Computed values

formula, symmetry, functional, result
trigonal intermetallic Ti3Nb2Mn6Al, "P-3m1, trigonal", GGA-PBEsol, ω_log 20.4 meV; London penetration depth λL in the clean limit 92 nm; intrinsic coherence length ξ0 34 nm; Fermi-surface variation of the superconducting energy gap Δ 33 %; product λ⟨ω²⟩ of EPC constant and mean square phonon frequency 347 meV²
orthorhombic cobalt palladium telluride (CoPd2Te2), "Ibam, orthorhombic", GGA-PBEsol, ω_log 12.8 meV; product λ⟨ω²⟩ of EPC constant and mean square phonon frequency 41 meV²
MnRu2, Cmcm, GGA-PBEsol, ω_log 25.0 meV; London penetration depth λL in the clean limit 37 nm; intrinsic coherence length ξ0 187 nm; Fermi-surface variation of the superconducting energy gap Δ 33 %; product λ⟨ω²⟩ of EPC constant and mean square phonon frequency 355 meV²